DFT results

[PBEsol] Ga5Sb2P2As (space group No. 6): mixing enthalpy with respect to R3m Ga5P4As and R3m Ga5Sb4As = 44.63 meV/atom
[HSEsol] Ba2TiSnO6 (space group No. 225): calculated band gap = 4.5 eV
[PBE] HfZr2TaS8, neutral zirconium monovacancy (site 1 of 2) in a sheet, 24-atom supercell (remark: doubtful): electronic DOS in a window of about ±0.4 eV centered on the Fermi energy = 0.361 states/eV per atom
[LDA] Y2ScAlO6 (space group No. 146) (remark: doubtful: it includes the strain energy of another functional's geometry): ΔEf = -3.7 eV atom⁻¹
[HSE06@PBE] GaAlP2 (space group P3m1), (11-20) surface, 5.8 Å film: valence band maximum below the vacuum level = 6.2 eV
[PBE] alpha-PbF2 (space group Pnma), (010) surface, 3.9 Å film (remark: doubtful: it includes the strain energy of another functional's geometry): surface energy γ = 0.3 J m⁻²
[r²SCAN] Ag (space group No. 166), (11-20) face, 4.3 Å thick layer: average distance from each atom to its closest neighbor = 2.812 Å, film thickness (nucleus to nucleus) = 2.790 Å, minimum interatomic distance = 2.780 Å
[PBEsol] Pb2LaNbS3O3 (space group No. 25) (remark: doubtful: the cell and its end members may not have kept one structure): mixing enthalpy with respect to Pmm2 Pb2LaNbO6 and Pmm2 Pb2LaNbS6 = -51.72 meV/atom